DFT results

## tetragonal MoCs₂F₅ [No. 123], (001) plane strained biaxially by +1.5%, remaining dimensions unchanged
r2SCANh results
remark: not the ground state
computed band-gap energy: 3.1 eV

## rhombohedral SnCdGe₂O₆ [No. 146], constrained to the MgSnGe₂O₆ lattice
rVV10 results
lowest zone-center optical phonon frequency (negative if imaginary): 78.05 1/cm

## cubic ordered AgI₀.₇₅Cl₀.₂₅ [No. 221]
DFT-r2SCAN results
density: 6.503 g/cm3
average nearest-neighbour interatomic distance: 3.002 angstrom
cell parameter a: 6.004 angstrom
mean interatomic distance between chlorine and its 6 nearest neighbouring atoms: 3.002 angstrom
mean interatomic distance between iodine and its 6 nearest neighbouring atoms: 3.002 angstrom

## tetragonal PbSn₈Si [No. 82]
DFT-PBEsol results
bulk modulus: 43 GPa